{"formula": "fluorinated wurtzite ZnO(10-10), with 11.9 F per nm²", "case": "ligand transfer F* + B(OCH3)3 → OCH3* + BF(OCH3)2, which hands OCH3 to a top Zn atom (originally bonded to 4 F and 1 O), 1.34 nm² cell", "xc": "r2SCAN+rVV10", "remark": "the surface is metastable, as it has a lower form", "interatomic O-Zn distance in the activated complex (bond made by the reaction) [Å]": 1.93, "interatomic B-F distance in the activated complex (bond made by the reaction) [Å]": 1.34, "r(B-O) at the TS, bond broken [Å]": 2.34, "F-Zn distance at the transition state, a bond that the reaction breaks, shorter of two [Å]": 2.67, "F-Zn distance at the transition state, a bond that the reaction breaks, longer of two [Å]": 4.20, "lower-bound estimate of the imaginary harmonic frequency at the transition state [1/cm]": 58}